With an estimate of the branch point (r2SCAN+rVV10), we obtain for tetragonal O6 W1 Zn3 (I-42m) (remark: by a rule for s and p bands) a height of the branch point above the valence-band top of 1.82 eV.